Calculated properties

tetragonal ordered PbZr0.5Ti0.5O3 (space group P4mm), Nb on the Zr site (Nb_Zr), site fraction 1/4; PET-OMat-S (machine-learned potential); ΔE_sub: 2.04 eV
La2O2Se (space group P-3m1), Ti substituting for La, 1 in 12; r2SCAN (remark: doubtful: it includes the strain energy of another functional's geometry); ΔE_sub: 3.70 eV
monoclinic HfSiN2O (space group P2_1), Bi on the Si site (Bi_Si), site fraction 1/6; r2SCAN; ΔE_sub: 7.03 eV
cubic indium mononitride (space group F-43m), Ge on the N site (Ge_N), site fraction 1/16; PBE; ΔE_sub: 2.47 eV
cubic zirconium oxide sulfide (space group P2_13), N on the O site (N_O), site fraction 1/8; SevenNet-0 (machine-learned potential); ΔE_sub: 3.73 eV
orthorhombic CdInAlO4 (space group Imma), N on the O site (N_O) (next to 1 Al, 1 Cd and 2 In), site fraction 1/16; PBE; ΔE_sub: 4.97 eV
rhombohedral SrAg4SbBi (space group R3m), Hg on the Ag site (Hg_Ag) (next to 9 Ag, 1 Bi, 3 Sb and 1 Sr), site fraction 1/16; r2SCAN (remark: doubtful: it includes the strain energy of another functional's geometry); ΔE_sub: 0.70 eV
monoclinic ordered In0.25Ga0.25Al0.5N (space group Pm), Mg on the Al site (Mg_Al) (site 2 of 2), site fraction 1/8; PBE; ΔE_sub: 2.46 eV
rhombohedral NaBiH6 (space group R-3), Sn on the Bi site (Sn_Bi), site fraction 1/4; r2SCAN+rVV10 (remark: doubtful: it includes the strain energy of another functional's geometry); ΔE_sub: -0.70 eV
trigonal HfNb3Al2C2 (space group P3m1), Sc on the Nb site (Sc_Nb) (site 2 of 3), site fraction 1/12; LAK (remark: doubtful: it includes the strain energy of another functional's geometry); ΔE_sub: -0.24 eV
trigonal ordered In0.5Al0.5P0.5As0.5 (space group P3m1), C on the As site (C_As), site fraction 1/9; LDA (remark: doubtful: it includes the strain energy of another functional's geometry); ΔE_sub: 2.30 eV
triclinic MgSi (space group P-1), Zn on the Mg site (Zn_Mg) (site 2 of 3), site fraction 1/18; PET-OMat-S (machine-learned potential); ΔE_sub: 0.74 eV